| Crystal | Symmetry | Case | Functional | Remark | Isotropic ¹⁴N hyperfine coupling a [MHz] | Axial ¹⁴N hyperfine coupling b (A∥ = a + 2b) [MHz] |
|---|---|---|---|---|---|---|
| wurtzite AlN | P63mc | Co on Al's site, charge -1, spin 3/2, about C3v symmetry, nucleus: N with 3 Al at 1.84 to 1.86 Å and 1 Co at 2.02 Å, 2.02 Å from the atom with the most spin, mean of 3 alike | r²SCAN on HSE06 geometries | in a test radical the isotropic part was over 25% off the all-electron value | 4.42 | 0.95 |